* Al₂Ga₂N₃As [No. 156], -3.6% uniaxial strain along [0001]: LAK computed VBM–CBM gap 0.0 eV
* Al₃AuO₆ [No. 2], at 4 GPa: HSE06 computed VBM–CBM gap 3.5 eV
* C₁₀H₄Cl₂N₄S₄ [No. 14]: HISS computed VBM–CBM gap 1.7 eV
* In2BiSb [P21/m], +1.5% biaxial strain in the (100) plane: HSE06 computed VBM–CBM gap 0.0 eV
* LaBiH2I4 [C2/m]: rVV10 computed VBM–CBM gap 1.8 eV
* CuAg₂Sn₄ [No. 12]: HSE06 computed VBM–CBM gap 0.0 eV
* HfRhCuZn [No. 119], on the lattice of HfRhPtZn: PBEsol computed VBM–CBM gap 0.0 eV
* Al₃Ga₄N₄P₃ [No. 44], +1.5% uniaxial strain along [010]: BEEF-vdW computed VBM–CBM gap 0.2 eV
* La₈IrRuZn₆ [No. 65], at 2 GPa: PBEsol computed VBM–CBM gap 0.0 eV
* BaSrZr₂As₄O₁₆ [No. 12], +2.4% shear strain between [010] and [001]: revPBE0 computed VBM–CBM gap 6.3 eV
* Ti₂Co₄AlCu [No. 123], at 10 GPa: HSE06 computed VBM–CBM gap 0.0 eV
* Rb₂KCu₃Bi₂ [No. 166]: r²SCAN computed VBM–CBM gap 1.5 eV